Simulation summary

According to DFT (PBEsol), Ge/Ti co-substituted Pca2₁ Hf0.5Zr0.5O2 (Ge on 3.12% of cation sites, Ti on 3.12% of cation sites) (no applied stress, one quasirandom Hf15Zr15GeTiO64 supercell, single-domain homogeneous reversal by way of the T phase (P4_2/nmc)) (remark: the same calculation in r2SCAN+rVV10 missed its lab check; real films switch at far lower fields) has a forward-switching intrinsic E_c, from the steepest gradient of the energy–polarization path of 9.2 MV/cm and a backward-switching intrinsic E_c, from the steepest gradient of the energy–polarization path of 11.4 MV/cm.

According to RPBE on r²SCAN geometries, vacancy-assisted Ga migration in titanium disilicide (TiSi2) [Cmcm] (substituting for Si, with an Si vacancy partner, cell setting a < c < b) (remark: the same calculation in r2SCAN missed its lab check) has a diffusion activation energy at constant vacancy concentration of 0.76 eV.

According to DD-r²SCAN, a B–As defect pair (B_{Ga}–As_{N}) in wurtzite gallium nitride [P6_3mc] (μ_tot(q = +1) = 1 μB, μ_tot(q = 0) = 0 μB) (remark: such barriers missed their lab check, and real ones can be far lower) has an electron capture barrier E_b (classical, CCD, initial charge state q = +1) of 1.40 eV, a non-radiative electron-capture barrier by Marcus theory, starting from charge state +1 of 1.75 eV and a ΔE_b for h⁺ capture (Marcus), initial charge state 0 of 0.01 eV.

According to r2SCAN meta-GGA, an O atom (bonded to 2 In and 2 Zn; 2.81 Å from the defect) at an O vacancy holding two H (charge 0; as two H on metals; the missing O was bonded to 2 In and 2 Zn; nearest metals Zn at 2.1 Å, In at 2.3 Å, In at 2.5 Å, In at 3.0 Å and Zn at 3.3 Å) in amorphous In-Zn oxide (In:Zn = 2:1) (remark: such values missed their lab check; a learned potential made the glass; includes a lasting rearrangement of the glass; the sign means little, as η is near 1) has a ¹⁷O quadrupole coupling C_Q (eQV_zz/h) of -2.83 MHz and an electric-field-gradient (EFG) asymmetry η of 0.94.

At the HSE06 hybrid DFT level, a vacancy–Sn defect pair (Va_{In}–Sn_{In}) in c-indium oxide (6-fold O-coordinated In site (mean distance 2.18 Å) and 6-fold O-coordinated In site (mean distance 2.19 Å), total magnetic moment 1 μB for q = +1 and 0 μB for q = 0) (remark: one charge is never the lowest (negative U); a lower electronic state was found; the host also self-traps holes; such barriers missed their lab check, and real ones can be far lower) shows a ΔE_b for h⁺ capture (Marcus), initial charge state 0 of 0.04 eV.

According to r²SCAN with half a core hole, an O atom (neighbours Ga at 1.84 Å (which has 5 O), Ga at 1.87 Å (4 O)) in amorphous In-Ga-Zn oxide (In:Ga:Zn = 2:3:1) (defect-free, quenched sample 5, 1 eV broadening, energy scale calibrated to ZnO's measured peak) (remark: not checked against measurements; a learned potential made the glass) has a X-ray absorption cross-section σ at O K-edge peak 1 of 3 of 1.50 Mb, a X-ray absorption cross-section σ at the 2nd of 3 O K-edge peaks of 0.52 Mb and an oxygen K-edge X-ray absorption cross section at peak 3 of 3 of 0.45 Mb.

At the rev-vdW-DF2 level, an ordered monolayer of the aminosilane C16H37NSi (O-H* + R-SiMe2(NMe2) → O-SiMe2R* + HNMe2, R = dodecyl) on 4H-polytype SiC(0001) with every topmost Si atom bearing one OH (coverage 3.05 molecules nm⁻², 1 per surface cell) (remark: not checked against measurements; on the hexagonally stacked one of this polytype's two terraces; the reference surface relaxed to a lower form) shows a SAM formation energy per molecule vs the unfunctionalized surface and gas-phase precursor (negative if exothermic) of -0.87 eV and an area-normalised energy of reaction between the uncoated substrate and the vapour (negative when exothermic) of -2.6 eV/nm².

According to HSE06 on r²SCAN geometries, an O atom (bonded to 1 In and 3 Zn at 1.90 to 2.08 Å) in amorphous In-Zn oxide (In:Zn = 1:5) (defect-free, quenched sample 6) (remark: such values missed their lab check; a learned potential made the glass) has a ¹⁷O quadrupole coupling C_Q (eQV_zz/h) of -2.81 MHz.

At the RPBE level, the ZrN(100)-supported Sn_3 cluster (bare support) (no reaction with the surface) (remark: the same calculation in r2SCAN+rVV10 missed its lab check; the program warned about an electronic state) shows a relative energy of the upright or heaped isomer with respect to the flat-lying isomer of 0.24 eV.

According to r²SCAN on r²SCAN+rVV10 geometries, reacted Si2Cl6 (split into Cl4Si2 (on O) and 2 × Cl (on Ga)) on bare β-Ga2O3(010) (coverage 0.73 per nm²) (remark: the surface is metastable, as it has a lower form; other products may be lower) has a vacuum-level shift upon adsorption (vs. the adsorbate-free surface) of 0.38 eV.

According to r²SCAN + one-dimensional multiphonon theory with HSE06 coupling, a vacancy–Si defect pair (Va_{O}–Si_{Hf}) in monoclinic hafnium oxide [P2_1/c] (O site type: 3 × Hf at mean 2.08 Å, spin polarization 0 μB at q = -2 and 1 μB at q = -3, metastable minimum used for q = -2) (remark: it has rearranged away from the named sites; one charge is never the lowest (negative U); such values missed their lab check badly, and real capture can be far faster) has a direct multiphonon-emission cross section for conduction-band electron capture at 300 K, q = -2 of 6e-22 cm².

At the r²SCAN on r²SCAN+rVV10 geometries level, a surface F atom (bonded to Si, and to Al of the adsorbate; 0.1 Å above the adsorbate-free surface's top heavy atom) beside intact adsorbed AlMe3 on Si(100)-(2×1), with one F on each dimer atom (coverage 0.85 per nm²) (remark: at best metastable, as a reacted form is lower) shows a Bader atomic charge q(F) in the electronic ground state of -0.91 e and a QTAIM charge of F in the presence of the core hole, including the hole's charge of -0.12 e.

According to r2SCAN meta-GGA, the 16 non-hydroxyl O atoms (those within 4 Å of the defect) at two interstitial H from a split H2 (charge 0; as one H on metal and a hydroxyl; the metals nearest to either H are In at 1.7 Å, Zn at 2.5 Å, Ga at 2.6 Å, In at 2.6 Å and Ga at 3.0 Å) in amorphous oxide with a metal composition of In:Ga:Zn = 2:1:1 (remark: not checked against measurements; a learned potential made the glass; the structure isn't a minimum in HSE06) has an initial-state contribution to the mean oxygen 1s binding-energy shift from the same atoms in the absence of the defect of -0.03 eV.

At the TASK on r²SCAN geometries level, the F-43m AlAs host with sulfur incorporated at 3.12% of the arsenic lattice positions (6.8×10²⁰ cm⁻³) (neutral dopants arranged periodically, fixed undoped r2SCAN cell, without spin-orbit interaction) (remark: not checked against measurements) shows an energy shift of the top of the valence band on doping, with the cores of the host atoms lined up of -0.058 eV, a VBM spectral weight of 97 %, a VBM weight on S of 0.7 %, an energy shift of the bottom of the conduction band on doping, with the cores of the host atoms lined up of -0.085 eV, a retained spectral weight at the conduction band minimum (CBM) of 98 % and a S character of the CBM of 3.0 %.

According to r2SCAN meta-GGA, an O vacancy with 2 N in place of 2 O beside it near the interface of amorphous SiO2 on β-Ga2O3(-201) (1.0 Å into β-Ga2O3 from interface 1) (remark: one site in one model; involves a charge at which two N have bonded as N2 or its anion; the defect moves or rebonds away from this site; includes a wider rearrangement of the stack; the same calculation in HSE06 missed its lab check) has a (+4/+1) charge-state transition level above the valence-band edge of β-Ga2O3 of 1.22 eV.

At the r²SCAN+rVV10 level, the etch step *YF + HF(g) → *YF-F + H (on 1 O) (HF splitting its H-F bond; once the site has reacted with 1 HF) on clean (111) face of Y2O3 in the bixbyite structure (simulation cell of 1.94 nm²) shows an Y–F distance of the newly created bond at the product geometry of 2.12 Å.

According to ωB97M-V/C-PCM//B3LYP-D4, the oxidative reaction between the ClO⁻ ion and the Si–H bond of Si(SiH3)2(OH)–H (a molecular model of silicon) in aqueous medium (microsolvated by 3 additional H2O, c(etchant) = 1 mol/L, oxidation in multiple steps) (remark: this method missed its lab check) has a Gibbs free energy of the reactant complex relative to the separated reactants at 25 °C of 16.5 kJ mol⁻¹, a G(TS1) − G(separated reactants) for Si–O formation at 25 °C of 26.9 kJ mol⁻¹, a ΔG of the adduct intermediate with respect to the separate reactants at 25 °C of 18.9 kJ mol⁻¹, a Gibbs energy of the second transition state relative to the separated reactants, H–O forms, Si–H breaks and O–Cl breaks, 25 °C of 65.9 kJ mol⁻¹ and a Gibbs free energy change from the separated reactants to the product complex at 25 °C of -411.2 kJ mol⁻¹.

At the optB88-vdW//rev-vdW-DF2 level, CH3NCHCCH2(ads) → CH2CCHNCH2(ads) + H(ads) on Al/Cu-terminated θ-CuAl2(101) (remark: not checked against measurements) shows a ΔE_rxn (species adsorbed separately) of 0.69 eV.

According to r²SCAN on r²SCAN+rVV10 geometries, a surface O atom (bonded to Si, and to Sb of the adsorbate; 0.4 Å below the adsorbate-free surface's top heavy atom; one of 2 alike) beside the adsorbed product of the step O-H* + O-SbCl2* → (O)2SbCl* + HCl (earlier: SbCl3 binds at O-H and loses Cl as HCl) on amorphous SiO2 with 4.1 OH per nm² (coverage 0.69 per nm²) (remark: one small patch, and a learned potential made the glass; the surface is metastable, as it has a lower form; the product may have lower forms) has a Bader atomic charge q(O) in the electronic ground state of -1.45 e and a max–min spread in initial-state O 1s chemical shifts among like atoms of 0.09 eV.

According to r²SCAN+rVV10, the reaction Se-Se + HCl → Se-Cl + H-Se of one molecule with one Se-Se bond in GeSe2 with an amorphous structure (at one 2.34 Å bond picked for a low transition state and for a low product, with the attacked Se bonded to 1 Se and 1 Ge, and the leaving Se to 1 Se and 1 Ge at an angle of 101° to the bond, at the transition state) (remark: a learned potential made the glass; other bonds change too; the highest of 2 saddles; the attacked bond doesn't fully break) has a net Bader charge of the selenium atom under attack of 0.20 e, a QTAIM charge of the leaving Se atom of -0.42 e, a Bader charge on the Cl atom of the molecule of -0.42 e and a partial charge (Bader) on the transferred H of 0.04 e.

At the r²SCAN ΔSCF on r²SCAN+rVV10 geometries level, a Si atom (in SiH3; bonded to 3 H, and to O of the surface) of the adsorbed product of the step O-H* + SiH3(NiPr2) → O-SiH3* + HNiPr2 on amorphous Al2O3 with 7.2 OH groups/nm² (0.90 nm⁻² coverage) (remark: not checked against measurements; one small patch, and a learned potential made the glass; the surface is metastable, as it has a lower form; the product may have lower forms) shows a Si 2p3/2 core-electron binding energy shift (ΔCEBE) relative to Si attached to 3 H and N in an isolated SiH3(NiPr2) molecule of -0.34 eV, an initial-state contribution to the Si 2p3/2 core-level shift relative to Si bonded to 3 H and N in gaseous SiH3(NiPr2) of 0.21 eV and a final-state (screening) contribution to the Si 2p3/2 core-level shift relative to Si bonded to 3 H and N in gaseous SiH3(NiPr2) of -0.55 eV.

According to r²SCAN+rVV10, a (110) slab in vacuum with 4 cation layers cleaved from bulk α-PbO2-type GeO2 (space group Pbcn) (indexed with a = 4.3 Å, b = 5.3 Å, c = 4.8 Å, coverage of 2 H2O per 33 Å² on each surface) (remark: not checked against measurements) has a distance between cation planes 1 and 2, counting inward from the surface (average of top and bottom faces) of 3.351 Å and a distance between cation planes 2 and 3, counting inward from the surface (average of top and bottom faces) of 3.348 Å.

According to HSE06//r²SCAN+rVV10, the reaction F(g) → F(surface) on GaAs(110) slab, initially bare, with F surface coverage of 4.4 atoms per square nanometre (surface area of 1.35 nm² per cell) (remark: r2SCAN+rVV10 missed its lab check on metals; a rebuilt layer, which a real surface needn't reach) has an average reaction energy from zero to this coverage of -4.13 eV.

According to HSE06 hybrid DFT, a Na–B defect pair (Na_{Mg}–B_{Mg}) in magnesium oxide (MgO) [Fm-3m] (charge +1, spin 1/2, about C1 symmetry, nucleus: O with 5 Mg at 2.02 to 2.06 Å, 3.14 Å from the atom with the most spin) has an oxygen-17 hyperfine interaction tensor eigenvalue closest to zero of 1.11 MHz, an intermediate-magnitude principal value of the ¹⁷O hyperfine tensor of 1.15 MHz, a largest-magnitude principal value of the ¹⁷O hyperfine tensor of -10.1 MHz and a core-polarisation term of the isotropic ¹⁷O HFCC of 2.98 MHz.

At the CCSD(T)//ωB97X-D3(BJ) level, the EI fragmentation TiF4(C2H4) + e⁻ → [C2H4]⁺ + TiF4 + 2e⁻ (gas phase) (remark: not checked against measurements; some of this molecule's thresholds have a large triples correction) shows a thermochemical threshold at 0 K of 10.63 eV.

At the HSE06 on r²SCAN geometries level, an O atom (bonded to 2 In and 2 Zn at 1.96 to 2.24 Å) in amorphous oxide of In and Zn in the atomic ratio 1:2 (pristine structure from quench run 3) (remark: such values missed their lab check; a learned potential made the glass) shows a ¹⁷O quadrupole coupling C_Q (eQV_zz/h) of 2.90 MHz.

According to ωB97X-D3(BJ), the transition state of the gas-phase ligand exchange SiH3N(CH3)2 + Si(CH3)3(N(CH3)2) → SiH2(N(CH3)2)2 + SiH(CH3)3 (singlet path) has a length of the developing silicon–hydrogen bond of 1.64 Å and a Mayer bond order of the developing silicon–hydrogen bond of 0.60.

According to PBEsol ΔSCF on r²SCAN+rVV10 geometries, a C atom (bonded to 3 C and Ru) of intact adsorbed Ru(EtCp)2 on clean p(2×2)-reconstructed Si0.5Ge0.5(100) surface with asymmetric dimers (0.82 nm⁻² coverage) (remark: not checked against measurements; one random arrangement of the alloy; partly dissociated, with a bond stretched by over 18%; less sure, as electrons probably drifted into a level that the hole pulls down) has a core-level C 1s binding-energy shift (relative to C bonded to 3 C and Ru in gaseous Ru(EtCp)2) of -0.06 eV.

At the PBEsol ΔSCF on r²SCAN+rVV10 geometries level, a C atom (bonded to H and 2 C, and to C of the surface; one of 3 alike) of intact adsorbed pyridine on diamond(100)-2×1, clean, symmetric-dimer model (0.99 nm⁻² coverage) (remark: not checked against measurements) shows a shift in C 1s binding energy relative to C with H and 2 C neighbours in gas-phase pyridine, averaged over 3 such atoms of -0.29 eV.

According to r²SCAN with half a core hole, an O atom (of a hydroxyl; neighbours Ga at 1.87 Å (which has 4 O), Ga at 1.96 Å (6 O); H at 0.976 Å; 0.98 Å from the defect) at interstitial H (charge +1; as a hydroxyl; nearest metals Ga at 2.4 Å, Ga at 2.5 Å, In at 3.0 Å, Ga at 3.2 Å and Ga at 3.3 Å) in amorphous oxide of In and Ga in the atomic ratio 1:2 (smeared by 1 eV, energy axis anchored to the peak position measured for ZnO) (remark: such values missed their lab check; a learned potential made the glass; includes a lasting rearrangement of the glass) has a photon energy at which the O K-edge absorption cross section first reaches 0.25 Mb of 534.88 eV, an O K-edge XAS centroid (528–548 eV) of 540.51 eV, an O K-edge XAS peak position (1st of 2 peaks) of 536.5 eV and an O K-edge absorption peak energy (2nd of 2 peaks) of 539.3 eV.

At the PBEsol on r²SCAN geometries level, vacancy-assisted Na migration in molybdenum monocarbide (MoC) [P-6m2] (at a Mo lattice site with a paired Mo vacancy, rich limits bounded by the pure elements or by spontaneously forming vacancies, no competing compounds included) (remark: the same calculation in r2SCAN missed its lab check; diffusion in real samples may be far faster) shows an activation energy for diffusion including vacancy formation in the molybdenum-rich limit of 8.68 eV and an activation energy for diffusion including vacancy formation in the carbon-rich limit of 8.23 eV.

According to r2SCAN meta-GGA, a Ga atom (bonded to 5 O; to 4 O without the defect; 2.85 Å from the defect) at interstitial H (charge -1; as H on metal; nearest metals Zn at 1.7 Å, Ga at 1.7 Å, Ga at 2.8 Å, Ga at 3.0 Å and Ga at 3.4 Å) in amorphous Ga-Zn oxide (Ga:Zn = 2:1) (remark: such values missed their lab check; a learned potential made the glass; usually not the lowest form at this charge) has a ⁷¹Ga QCC (C_Q) of 24.5 MHz and an electric-field-gradient (EFG) asymmetry η of 0.27.